Simulation summary

At the r2SCAN+rVV10 level, the reaction O-Si(nPr)Cl2* + H2O + H2O → O-Si(nPr)Cl(OH)* + HCl + H2O (co-reactant's ligand exchange; following O-H* + Si(nPr)Cl3 → O-Si(nPr)Cl2* + HCl; the grafted Si is bonded to one O of the surface) on hydroxylated (101) surface of α-cristobalite SiO$_{2}$, 4.9 OH nm⁻², all single silanols (surface supercell of 1.63 nm²) shows a zero-point vibrational energy (ZPVE) correction to the barrier height, measured from the adsorbed state of -0.05 eV, a zero-point energy correction to the transition-state energy relative to the separated reactants of 0.20 eV, a zero-point correction to the co-adsorption energy of both molecules before reaction of 0.24 eV and a zero-point correction to ΔE$_{rxn}$, from the separated reactants to the separated products of -0.04 eV.

According to r2SCAN+rVV10, the reaction Si2H6(g) → Si2H5* + H* (dissociative adsorption) at the two atoms of one dimer (bare Si and bare Si) on clean Si(001)-2×1, strained by −1.5% in its plane (2.29 nm² cell) has a zero-point vibrational energy (ZPVE) correction to the barrier height, measured from the adsorbed state of -0.01 eV, a zero-point energy correction to the transition-state energy relative to the separated reactants of 0.00 eV, a zero-point energy correction to the adsorption energy before reaction of 0.02 eV and a zero-point vibrational contribution to the energy of reaction, with the separated reactants as the zero of energy and the product as the final state of 0.04 eV.

At the r2SCAN+rVV10 level, the reaction Si-H* + BCl3 → Si-BCl2* + HCl (ligand exchange on a hydrogen-ended surface) on Si$_{0.5}$Ge$_{0.5}$(100)-(2×1) slab whose dimer atoms each carry one H (surface supercell of 1.22 nm²) (remark: one random arrangement of the alloy) shows a zero-point vibrational energy (ZPVE) correction to the barrier height, measured from the adsorbed state of -0.07 eV, a zero-point energy correction to the transition-state energy relative to the separated reactants of -0.06 eV, a zero-point energy correction to the adsorption energy before reaction of 0.01 eV and a zero-point correction to ΔE$_{rxn}$, from the separated reactants to the separated products of -0.04 eV.

At the r2SCAN+rVV10 level, the etch step (*N)2(*NH)Si(NH2) + HF(g) → (*N)2(*NH)SiF + NH3(g) (HF replacing NH2) on NH$_{2}$/NH-terminated a-Si$_{3}$N$_{4}$ (4.3 NH$_{2}$ nm⁻², 4.3 NH nm⁻²) (reacting Si initially has N nearest neighbors at 1.71, 1.71, 1.81 and 1.85 Å and loses its bond to the one at 1.71 Å, 1.16 nm² cell) (remark: one patch of a glass that a learned potential made; one site of one small amorphous model; other bonds change too; the surface is metastable, as it has a lower form) shows a zero-point correction to the activation barrier (from an intermediate) of -0.09 eV and a ZPE correction to the transition-state energy relative to the separated reactants of 0.13 eV.

At the r2SCAN+rVV10 level, the reaction Ge-H* + TiCl4 → Ge-TiCl3* + HCl (ligand exchange on a hydrogen-ended surface) on Ge(100)-(2×1):H, one H per surface dimer atom (surface supercell of 1.28 nm²) shows a zero-point vibrational energy (ZPVE) correction to the barrier height, measured from the adsorbed state of -0.08 eV, a zero-point energy correction to the transition-state energy relative to the separated reactants of -0.06 eV, a zero-point energy correction to the adsorption energy before reaction of 0.01 eV and a zero-point correction to ΔE$_{rxn}$, from the separated reactants to the separated products of -0.04 eV.

According to r2SCAN+rVV10, the etch step CH3F(g) → CH3 (on 1 O) + F (on 1 Al) (CH3F breaking its C-F bond) on bare (0001) surface of α-Al$_{2}$O$_{3}$ (cell area 1.37 nm²) has a ΔZPE of activation from the adsorbed state of -0.09 eV, a zero-point energy correction to the transition-state energy, relative to the separated reactants of -0.02 eV, a zero-point correction to the adsorption energy before reaction of 0.07 eV and a difference in zero-point vibrational energy between the product and the separated reactants of 0.08 eV.

At the r2SCAN+rVV10 level, the reaction O-H* + InMe2(dmp) → O-InMe(dmp)* + CH4 (first ligand exchange; dmp = 3-dimethylaminopropyl) on β-phase Ga$_{2}$O$_{3}$(010) surface after hydroxylation, with areal densities of 5.8 nm⁻² for terminal OH and 5.8 nm⁻² for bridging OH (surface supercell of 1.37 nm²) shows a zero-point vibrational energy (ZPVE) correction to the barrier height, measured from the adsorbed state of -0.09 eV, a zero-point energy correction to the transition-state energy relative to the separated reactants of -0.08 eV and a zero-point energy correction to the adsorption energy before reaction of 0.02 eV.

According to r2SCAN+rVV10, the reaction Hf(NMe2)4 → Hf(NMe2)3* + NMe2* (dissociative adsorption) on bare GaAs(110) (1.35 nm² cell) (remark: the saddle may be that of another motion) has a zero-point vibrational energy (ZPVE) correction to the barrier height, measured from the adsorbed state of -0.03 eV and a zero-point energy correction to the transition-state energy relative to the separated reactants of 0.03 eV.

According to r2SCAN+rVV10, the etch step *WO2Cl + *Cl → WO2Cl2(g) (the W is an adatom, and takes Cl from the terrace) on W(110) with a terrace Cl density of 5.3 per nm² (cell area 1.13 nm²) has a zero-point-energy contribution to the activation barrier of -0.01 eV and a ΔE$_{ZPE}$ for the reaction to the separated products of -0.02 eV.

According to r2SCAN+rVV10, the etch step *PtF3 + *F → PtF4(g) (the Pt is an adatom, and takes F from the terrace) on Pt(111) with a terrace F density of 0.9 per nm² (cell area 1.07 nm²) (remark: its electronic state is in doubt) has a zero-point-energy contribution to the activation barrier of -0.01 eV.

At the r2SCAN+rVV10 level, the reaction GaCl3(g) + NH2* → NH(GaCl2)* + HCl(g) (exchange with a surface group; the two bonds swap partners) at a surface Ga atom on GaN(0001) surface with spectator H adatoms away from the reaction site (fractional H surface coverage 0.75, Ga-H at a neighbouring site, slab supercell with 1.05 nm² surface area per side) (remark: the surface rearranged as it relaxed) shows a zero-point vibrational energy (ZPVE) correction to the barrier height, measured from the adsorbed state of -0.18 eV, a zero-point energy correction to the transition-state energy relative to the separated reactants of -0.14 eV, a zero-point energy correction to the adsorption energy before reaction of 0.04 eV and a zero-point correction to ΔE$_{rxn}$, from the separated reactants to the separated products of -0.16 eV.

According to r2SCAN+rVV10, the etch step *AlCl + *Cl → AlCl2(g) (the Al is an adatom, and takes Cl from the terrace) on NiAl(110) with 4.3 chlorine atoms per square nanometre on the terrace (cell area 0.92 nm²) has a zero-point-energy contribution to the activation barrier of -0.01 eV.

At the r2SCAN+rVV10 level, the reaction Sn (adatom) + Ge (top layer) → Sn (top layer) + Ge (adatom) (an adatom's exchange into the top layer) on clean Ge-terminated Si(001)-(2×1) (surface supercell of 2.36 nm²) (remark: its electronic state is in doubt) shows a ZPE contribution to the activation energy of -0.02 eV.

According to r2SCAN+rVV10, the reaction Br* + H* → HBr(g) (recombinative desorption) at two bonded surface atoms (Si-Br and C-H) on otherwise hydrogen-covered 4H-SiC(11-20) (surface supercell of 1.07 nm²) (remark: the saddle may be that of another motion) has a ZPE contribution to the activation energy of -0.15 eV.